DFT results

| formula | symmetry | method | result |
|---|---|---|---|
| Rb2TaNbO6 | Fm-3m | r²SCAN shifted to the HSE06 gap | direct-transition absorption onset at α = 10 × 10⁴ cm⁻¹ 3.83 eV; 589 nm absorption coefficient due to k-conserving transitions 0.00 per μm; ideal solar cell efficiency for a 0.5 μm thick absorber with direct absorption only 0.9 % |
| ScSe2S | Cmcm | r²SCAN+rVV10 | real part of the dielectric function at 633 nm -6.4; ε″(633 nm) 3.1 |
| Ti5Rh6Zn | Immm | r2SCAN meta-GGA | elastic shear modulus 65.0 GPa; modulus of elasticity in tension 176 GPa; Poisson ratio 0.35; ρ 8.82 g/cm3; incompressibility K 201 GPa; Ranganathan–Ostoja-Starzewski anisotropy index 0.46 |
| Au1 Hf1 Ir1 | I4mm | r2SCAN meta-GGA | unscreened Drude ħω_p 2.79 eV; unscreened plasma energy (minimum over polarisation directions) 2.25 eV; lowest plasmon energy 11.74 eV; solar energy absorption of an opaque layer 52 %; daylight transmittance of a 10 nm film 33 %; hyperbolic spectral bandwidth Δ(ħω) 0.00 eV |